First-principles data

Q: What does r2SCAN meta-GGA give for an isolated [100] nanowire with a diameter of 0.49 nm, made of NbP (I4_1md, no. 109) (wire stoichiometry Nb2P2, 4 atoms in the 1D unit cell)?
A: The fractional coordination loss 1 − ⟨Z⟩/Z_bulk of the ideal cut (neighbors within 3.06 Å) is 50 % and the fraction of undercoordinated atoms in the ideal bulk-cut structure is 100 %.

Q: What does r2SCAN meta-GGA give for an isolated [010] nanowire with a diameter of 0.47 nm, made of IrSi (Pnma, no. 62) (wire stoichiometry Ir2Si2, 4 atoms in the 1D unit cell)?
A: The fractional coordination loss 1 − ⟨Z⟩/Z_bulk of the ideal cut (neighbors within 2.89 Å) is 50 % and the fraction of undercoordinated atoms in the ideal bulk-cut structure is 100 %.

Task: estimate the r2SCAN meta-GGA result for an isolated [110] nanowire with a diameter of 0.43 nm, made of NZr (Fm-3m, no. 225) (wire stoichiometry Zr2N2, 4 atoms in the 1D unit cell).
Answer: fractional coordination loss 1 − ⟨Z⟩/Z_bulk of the ideal cut (neighbors within 2.75 Å) 50 % and fraction of undercoordinated atoms in the ideal bulk-cut structure 100 %

Task: estimate the r2SCAN meta-GGA result for an isolated [10-10] nanowire with a diameter of 0.97 nm, made of CW (P-6m2, no. 187) (wire stoichiometry W18C18, 36 atoms in the 1D unit cell).
Answer: fractional coordination loss 1 − ⟨Z⟩/Z_bulk of the ideal cut (neighbors within 2.64 Å) 24 % and fraction of undercoordinated atoms in the ideal bulk-cut structure 61 %

Task: estimate the DFT (PBEsol) result for an isolated [111] nanowire with a diameter of 0.42 nm, made of AlCo (Pm-3m, no. 221) (wire stoichiometry Al3Co3, 6 atoms in the 1D unit cell).
Answer: fractional coordination loss 1 − ⟨Z⟩/Z_bulk of the ideal cut (neighbors within 2.93 Å) 57 % and fraction of undercoordinated atoms in the ideal bulk-cut structure 100 %

Task: estimate the r2SCAN meta-GGA result for an isolated [111] nanowire with a diameter of 0.49 nm, made of Ta (Im-3m, no. 229) (3 atoms per unit cell).
Answer: fractional coordination loss 1 − ⟨Z⟩/Z_bulk of the ideal cut (neighbors within 3.44 Å) 57 % and fraction of undercoordinated atoms in the ideal bulk-cut structure 100 %

Task: estimate the r2SCAN meta-GGA result for an isolated [0001] nanowire with a diameter of 1.22 nm, made of Ru (P6_3/mmc, no. 194) (37 atoms per unit cell).
Answer: fractional coordination loss 1 − ⟨Z⟩/Z_bulk of the ideal cut (neighbors within 3.17 Å) 20 % and fraction of undercoordinated atoms in the ideal bulk-cut structure 65 %

Q: What does r2SCAN meta-GGA give for a free-standing 0.65 nm diameter [100] nanowire of CoSi (P213) (14 atoms per repeat, as Co7Si7)?
A: The fractional coordination loss 1 − ⟨Z⟩/Z_bulk of the ideal cut (neighbors within 2.75 Å) is 36 % and the fraction of undercoordinated atoms in the ideal bulk-cut structure is 86 %.

Q: What does r2SCAN meta-GGA give for an isolated [110] nanowire with a diameter of 0.75 nm, made of NTi (Fm-3m, no. 225) (wire stoichiometry Ti7N7, 14 atoms in the 1D unit cell)?
A: The fractional coordination loss 1 − ⟨Z⟩/Z_bulk of the ideal cut (neighbors within 2.54 Å) is 26 % and the fraction of undercoordinated atoms in the ideal bulk-cut structure is 79 %.

Task: estimate the r2SCAN meta-GGA result for an isolated [10-10] nanowire with a diameter of 0.99 nm, made of NTa (P-6m2, no. 187) (wire stoichiometry Ta18N18, 36 atoms in the 1D unit cell).
Answer: fractional coordination loss 1 − ⟨Z⟩/Z_bulk of the ideal cut (neighbors within 2.67 Å) 24 % and fraction of undercoordinated atoms in the ideal bulk-cut structure 61 %

Q: What does r2SCAN meta-GGA give for a free-standing 1.31 nm diameter [100] nanowire of Ag (Fm-3m) (32 atoms per repeat)?
A: The fractional coordination loss 1 − ⟨Z⟩/Z_bulk of the ideal cut (neighbors within 3.48 Å) is 22 % and the fraction of undercoordinated atoms in the ideal bulk-cut structure is 62 %.

Task: estimate the r2SCAN meta-GGA result for an isolated [100] nanowire with a diameter of 0.76 nm, made of W (Im-3m, no. 229) (9 atoms per unit cell).
Answer: fractional coordination loss 1 − ⟨Z⟩/Z_bulk of the ideal cut (neighbors within 3.3 Å) 35 % and fraction of undercoordinated atoms in the ideal bulk-cut structure 89 %

Q: What does r2SCAN meta-GGA give for a free-standing 0.65 nm diameter [100] nanowire of Al3Ti (I4/mmm) (D022 structure, 8 atoms per repeat, as Al6Ti2)?
A: The fractional coordination loss 1 − ⟨Z⟩/Z_bulk of the ideal cut (neighbors within 3.24 Å) is 44 % and the fraction of undercoordinated atoms in the ideal bulk-cut structure is 100 %.

Task: estimate the r2SCAN meta-GGA result for an isolated [0001] nanowire with a diameter of 0.79 nm, made of Pd2Si (P-62m, no. 189) (wire stoichiometry Pd8Si4, 12 atoms in the 1D unit cell).
Answer: fractional coordination loss 1 − ⟨Z⟩/Z_bulk of the ideal cut (neighbors within 3.06 Å) 33 % and fraction of undercoordinated atoms in the ideal bulk-cut structure 75 %

Q: What does r2SCAN meta-GGA give for an isolated [110] nanowire with a diameter of 1.33 nm, made of Au (Fm-3m, no. 225) (23 atoms per unit cell)?
A: The fractional coordination loss 1 − ⟨Z⟩/Z_bulk of the ideal cut (neighbors within 3.5 Å) is 20 % and the fraction of undercoordinated atoms in the ideal bulk-cut structure is 61 %.

Task: estimate the r2SCAN meta-GGA result for an isolated [100] nanowire with a diameter of 1.35 nm, made of Cu (Fm-3m, no. 225) (45 atoms per unit cell).
Answer: fractional coordination loss 1 − ⟨Z⟩/Z_bulk of the ideal cut (neighbors within 3.03 Å) 19 % and fraction of undercoordinated atoms in the ideal bulk-cut structure 53 %